Task: estimate the RPBE on r2SCAN+rVV10 geometries result for one palladium atom on free-standing graphene with a six-atom hole (one ring) whose 6 rim atoms are replaced by oxygen (remark: not checked against measurements).
Answer: activation energy for penetration of the sheet from the site where it lands 0.99 eV